DFT results

At the HISS level, the N-decorated V_O near the interface of HfO₂/SiO₂/Si(001) (0.1 Å into the amorphous SiO2 from interface 1, the upper (001) face of Si against SiO2) (remark: one site in one model; not checked against measurements) shows a ΔE_rxn for passivation (ref. molecular N₂, E_F at Si midgap, neg. = exothermic) of -0.43 eV and a passivation energy with NH₃, releasing 3/2 H₂ (negative if exothermic, Fermi level at Si midgap) of 0.80 eV.